Computed values

When TiV2SiC4 (P3m1, #156) is calculated with vdW-DF3-opt1, the atomic volume is 11.4 A^3/atom.

When TiVSi (P4/nmm) (+2% uniaxial strain along [100]) is calculated with r²SCAN, the atomic volume is 14.3 A^3/atom.

When CuSr (R-3m, #166) (-2% strain applied along the [0001] axis) is calculated with r²SCAN, the atomic volume is 30.7 A^3/atom.

When Al2TiRu3 (P-3m1, #164) is calculated with SCAN, the atomic volume is 13.5 A^3/atom.

We ran AM05 on Cu4LaBa (P6/mmm, #191) and found that its atomic volume is 21.8 A^3/atom.

We ran CHGNet 0.3.0 (machine-learned potential) on Heusler Co2MnSb (Fm-3m) (at 6 GPa) and found that its atomic volume is 13.1 A^3/atom.

We ran HSE06 on W2ZrHfGe2 (I4mm, #107) and found that its atomic volume is 17.6 A^3/atom.

We ran r²SCAN on LaY2Cu3O6 (C2/m) and found that its atomic volume is 16.2 A^3/atom.